DFT results

Calculations on the reaction IrCp(CO)2* → Ir(CO)2* + (Cp)* on Ir(111) precovered with 5.6 NH per nm² (1.61 nm² cell) with harmonic transition-state theory on RPBE//rev-vdW-DF2 (remark: the layer rearranges into a lower form than its reference; the layer has a lower arrangement that the search missed; the barrier may be too high, as the path starts above the reactants' lowest state; counts from the reactant's rearranged layer; the top may be too high, as its layer is in a higher form than the reactant's; the search may have missed a lower arrangement of the layer; no saddle was found on the path; may be too fast, as any rise to the separated fragments isn't counted) yield a log₁₀ of the forward rate constant k_f (s⁻¹) at 200 °C of -9.8, a log₁₀ of the forward rate constant k_f (s⁻¹) at 300 °C of -5.5 and a log₁₀ of the forward rate constant k_f (s⁻¹) at 400 °C of -2.4.